First-principles data

Crystal	Symmetry	Case	Functional	Remark	Result
W2MoGe2Si4	I4mm	neutral W-on-Mo antisite, 36-atom cell	HSE	-	DOS near EF (about ±0.4 eV) 0.087 states/eV per atom
CCsNSe(100) slab	Pnma	8.1 Å slab	r²SCAN	-	valence band maximum below the vacuum level 5.5 eV
GePdTi(112̄0) slab	P6̄m2	10.6 Å slab	HSE	-	work function 4.3 eV
β-CNb₂	P3̄1m	lanthanum atom occupying a niobium lattice site (La_{Nb}), 1 of 18 replaced	GGA-PBEsol	-	DOS near EF (about ±0.4 eV) 0.574 states/eV per atom
AgPd₂Y₄(101̄1) slab	R3̄m	8.4 Å slab	HSE	-	computed VBM–CBM gap 0.0 eV
PuRu₂Si₂	I4/mmm	lanthanum atom occupying a plutonium lattice site (La_{Pu}), 1 of 5 replaced	DFT-LDA	doubtful: it includes the strain energy of another functional's geometry	substitution energy -0.6 eV
CrMo₂(0001) slab	P3̄m1	13.2 Å slab	SOGGA	-	DOS near EF (about ±0.2 eV) 0.867 states/eV per atom
MoNb₈(100) slab	I4/mmm	9.8 Å slab	r²SCAN	-	DOS near EF (about ±0.2 eV) 1.074 states/eV per atom
Pt2NiCuAl6	P3m1	Ge substituting for Al (next to 3 Cu and 3 Pt), 1 in 24	PET-OMat-S (machine-learned potential)	-	substitution energy 1.3 eV
Pd₈Sr₃Y	Cm	neutral palladium vacancy (V_{Pd}) (site 1 of 4), 36-atom supercell	EV93	-	DOS near EF (about ±0.4 eV) 0.479 states/eV per atom
BaMnP₂S₈(101̄0) slab	P3̄	10.0 Å slab	HSEsol	doubtful: it includes the strain energy of another functional's geometry	specific surface energy 0.4 J m⁻²
AsFe₃	Pm3̄n	neutral iron vacancy (V_{Fe}), 32-atom supercell	r²SCAN	-	DOS near EF (about ±0.4 eV) 0.580 states/eV per atom; degree of spin polarisation around EF -34.75 %; M_tot per cell 61.31 μ_B; highest spin magnetic moment among all atomic sites 2.871 μ_B